Calculated properties

crystal & system & method & remark & indium-115 quadrupolar coupling C_Q [MHz] \\
\hline
low-density a-InGaZnO$_4$ (ρ = 5.53 g/cm³) & In atom (bonded to 4 O; to 5 O without the defect; 2.42 Å from the defect) at an O vacancy (charge +2; the missing O was bonded to 1 In, 2 Ga and 1 Zn; nearest metals In at 2.4 Å, Ga at 2.5 Å, Zn at 2.5 Å, Ga at 2.7 Å and Ga at 3.3 Å) & LAK on r2SCAN geometries & such values missed their lab check, which had only other elements; a learned potential made the glass & -289 \\